1. Sr3MgPtO6 (R-3c), Li at the Sr position: r²SCAN with HSE06 band edges (remark: further charges may be stable) emission FWHM at 300 K for electron capture in charge state 0 0.56 eV
2. Ba2Y2O5 (C2/m), Mg at the Y position: r²SCAN with HSE06 band edges ZPL of the conduction-band-to-defect transition (initial charge state 0) 3.35 eV, E_rel (e⁻ capture at q = 0) 1.25 eV, average vibrational quantum for electron capture by a centre of charge 0 46 meV, S (Huang–Rhys, lower bound) for e⁻ capture at q = 0 27.0, classical electron capture barrier for charge state 0 0.87 eV, free-to-bound emission peak (radiative electron capture, initial q = 0) 2.09 eV
3. (100) InGa7As8 surface (F-43m), terminated by a half layer of Ga, with 4 As beneath, from the bulk band edges: r2SCAN electron affinity 4.12 eV
4. (001) LaFeO3 perovskite surface (Pnma), terminated by 2 O, with O beneath, from the bulk band edges: HSE06 ionisation energy 6.29 eV
5. GaTaO4 (Cmmm): r2SCAN convex hull distance ΔE_hull 30 meV atom⁻¹, cohesive energy (E_coh) 6.35 eV per atom, calculated density 8.01 g/cm3, E_form (SOC) -2.655 eV per atom
6. 3R-WS2 (R3m), P at the S position, 3a position with (x, y, z) = (0, 0, 0.42): r²SCAN+rVV10 with HSE06 band edges acceptor ionization energy (0/-) 0.09 eV, (0/-) CTL below the CBM 1.51 eV
7. TbSF (P4/nmm), small electron polaron: r2SCAN (remark: no self-trapped carrier was found) polaron self-trapping energy 0.00 eV
8. BaB2Se4 (Cc), F on Se's site, site 4a at 0.1 0.22 0.53, in the growth that favours it most: r²SCAN+rVV10 with HSE06 band edges (remark: further charges may be stable) formation energy ΔE_f with the Fermi level at the center of the bandgap 1.61 eV
9. apatite-type Sr5V3O12F, F-on-O antisite, Wyckoff position 12i (0.09, 0.34, 0.57): DD-RSH-CAM (+/0) CTL above the VBM 3.88 eV, donor ionization energy (+/0) 4.05 eV
10. (100) trirutile CrTa2O6 surface (P42/mnm), terminated by 3 O, with CrTa2 beneath: r2SCAN computed band gap energy at the crystal face 0.26 eV
11. (100) Sc6Zr2N surface (C2/c), Sc3Zr-terminated, with N beneath: r2SCAN electron work function 3.96 eV
12. Cr5Se8 (C2/m): r2SCAN NN Cr–Se separation 2.45 Å
13. alpha-ThSi2-type LaSi2 (I41/amd), (001) surface, ending in Si over La: r2SCAN isotropic surface stress f (tensile positive) 2.3 N/m
14. Ba2ZnGe2O7 (P-421m), (100) surface, ending in O over Ba: r2SCAN E − E_VBM of occupied surface states 0.55 eV, isotropic surface stress f (tensile positive) 0.6 N/m
15. AgCd2InSe4 (I-42m), interstitial H, at the defect's most favorable μ limit: r²SCAN+rVV10 with HSE06 band edges E_f(q = +1, E_F = E_VBM) 0.62 eV, E_f(q = 0, E_F = E_VBM) 1.80 eV, E_f(q = -1, E_F = E_VBM) 3.29 eV
16. Laves phase U2Fe3Ge (P63/mmc), (0001) surface, ending in U over Ge and, on the other side, ending in 3 Fe over U: r2SCAN surface energy averaged over both terminations 1.72 J/m², tensile surface stress averaged over both faces and all in-plane directions 2.3 N/m
17. orthorhombic GdNiO3, O vacancy migration, path: the easiest: r²SCAN+U on a learned potential's paths migration energy ΔE_m 0.89 eV
18. CaAlO(BO3) (Ccc2), F at the O position, 8d (0.03, 0.23, 0.02), at the defect's most favourable chemical potentials: r²SCAN with HSE06 band edges (remark: further charges may be stable) formation energy ΔE_f with the Fermi level at the center of the bandgap 0.59 eV
19. KZn4P3 (R-3m), Zn-on-P antisite, 3b site (0, 0, 0.5), under growth conditions most favorable to the defect: r²SCAN with HSE06 band edges (remark: further charges may be stable) formation energy ΔE_f with the Fermi level at the center of the bandgap 0.68 eV
20. rutile SnO2, Vac_Sn-mediated La_Sn diffusion, -5 charge state: RPA+ on HSE06's orbitals (remark: The guest and the vacancy have formal charges of one sign, so they may repel, and be kept together only by the definition; this method missed its lab check) migration barrier along [0 0 1] 3.62 eV
21. SrMn(SeO4)2 (R-3), (2-1-112) surface, ending in 2 O (out of SrMn(SeO4)2) over SrMnSe2O6 (out of SrMn(SeO4)2) and SrMn(SeO4)2: r²SCAN+U E − E_VBM of occupied surface states 0.30 eV, isotropic surface stress f (tensile positive) 0.6 N/m
22. (0001) Mg2Al2Se5 surface (P-3m1), Se-terminated, with Al beneath, from the bulk band edges: HSE06 electron affinity 3.28 eV
23. TiGe2O6 (C2/c), interstitial Ti: r²SCAN with HSE06 band edges (remark: further charges may be stable) ZPL of the conduction-band-to-defect transition (initial charge state +4) 3.03 eV, E_rel (e⁻ capture at q = +4) 0.83 eV, average vibrational quantum for electron capture by a centre of charge +4 66 meV, S (Huang–Rhys, lower bound) for e⁻ capture at q = +4 12.7, classical electron capture barrier for charge state +4 1.44 eV, free-to-bound emission peak (radiative electron capture, initial q = +4) 2.19 eV
24. (121) olivine-type Mg2GeS4 surface, S-terminated, with 2 S beneath: r2SCAN E − E_VBM of occupied surface states 0.51 eV, isotropic surface stress f (tensile positive) 0.6 N/m
25. (100) Rb2SnTe5 surface (I4/mcm), terminated by 2 Te, with Rb2SnTe beneath, from the bulk band edges: r²SCAN+rVV10 electron affinity 4.19 eV
26. wurtzite ZnO (P63mc), Li on Zn's site next to a vacancy of O: r2SCAN (remark: Li_Zn probably holds its hole too weakly here) E_bind (positive means attraction) for Li_Zn′ + Vac_O•• ⇌ (Li_Zn-Vac_O)• 1.31 eV, E_bind (positive means attraction) for Li_Zn′ + Vac_O× ⇌ (Li_Zn-Vac_O)′ 0.21 eV
27. NaZnPO4 (P21/c), Na on Zn's site: r²SCAN with HSE06 band edges (remark: further charges may be stable) ZPL of the conduction-band-to-defect transition (initial charge state 0) 3.94 eV, E_rel (e⁻ capture at q = 0) 1.34 eV, average vibrational quantum for electron capture by a centre of charge 0 81 meV, S (Huang–Rhys, lower bound) for e⁻ capture at q = 0 16.6, classical electron capture barrier for charge state 0 1.27 eV, free-to-bound emission peak (radiative electron capture, initial q = 0) 2.60 eV
28. (001) Ba2Ag2CoO2Se2 surface (I4/mmm), terminated by a half layer of Se, with 2 Ag beneath, from the bulk band edges: HSE06 electron affinity 4.69 eV
29. wurtzite GaN (P63mc), Fe-Be pair (Fe_Ga–Be_Ga): HSE06 E_bind (positive means attraction) for Fermi level at the valence band maximum 0.25 eV, E_bind (positive means attraction) for Fermi level in the middle of the gap 0.01 eV, E_bind (positive means attraction) for Fermi level at the conduction band minimum -0.41 eV, E_bind (positive means attraction) for neutral pair from neutral constituents 0.23 eV
30. rock-salt SrTe (Fm-3m), Sr vacancy: r²SCAN+rVV10 with HSE06 band edges number of unpaired electrons per defect of charge -1 1, number of unpaired electrons per defect of charge -2 0.00
31. (11-1) CaWO4 surface (P2/c), O-terminated, with O and O beneath: r2SCAN E − E_VBM of occupied surface states 0.25 eV, isotropic surface stress f (tensile positive) 1.1 N/m
32. (001) BaPd2P2 surface (P4/mmm), terminated by a half layer of Ba, with P beneath: r2SCAN surface energy per unit area 0.71 J/m²